an O vacancy near the interface of SiO2 on the polar faces of Al0.25Ga0.75N, 1.1 Å into the amorphous SiO2 from interface 2, the N face, (000-1), of Al0.25Ga0.75N against SiO2, total charge 0, reaction: Si-Si + H2O → Si-OH + H-Si / r2SCAN+rVV10 (remark: one path at one site in one model; the bonds that change differ from those named; an end point may not be fully relaxed; the path dips below its end; not checked against measurements) / energy of the final state relative to the neutral site alone and H2O in the gas -0.46 eV
oxygen vacancy (V_O) close to the interface between amorphous Al₂O₃ and amorphous SiO₂, 6.1 Å into the amorphous SiO2 from interface 1, total charge 0, reaction: among the atoms of Si-Si + H2O, a step that breaks O-H and forms Si-H / r2SCAN meta-GGA (remark: one path at one site in one model; may include a change elsewhere in the stack; not checked against measurements) / energy of the final state relative to the neutral site alone and H2O in the gas -3.99 eV
oxygen vacancy (V_O) close to the interface between amorphous La₂O₃ and amorphous SiO₂, 1.2 Å into the amorphous SiO2 from interface 1, total charge 0, reaction: Si-Si + H2O → Si-OH + H-Si / HISS (remark: one path at one site in one model; not checked against measurements) / energy of the final state relative to the neutral site alone and H2O in the gas -1.78 eV